r²SCAN+rVV10 predicts that a freestanding (101)-oriented HfO2 thin film 8 cation layers thick, cut from the ferroelectric orthorhombic Pca2_1 phase (polar axis: c, adsorbed H2O: 5 per face, cell area: 36 Å²) (remark: this method missed its lab check; includes the effect of the field from its faces' net charge; it may have no barrier to the lower form; only metastable) has a [E(slab + n H2O) − E(bare slab) − n E(H2O)]/n of -1.336 eV.